Simulation summary

We ran r2SCAN meta-GGA on TaCoNi2 (Pmmn) and found that its magnetic moment is 0.0 μ_B/atom.

When CsTa(PO4)2 (P-3) is calculated with r²SCAN+rVV10, the modulus of elasticity in shear is 26 GPa and the modulus of elasticity in tension is 58 GPa.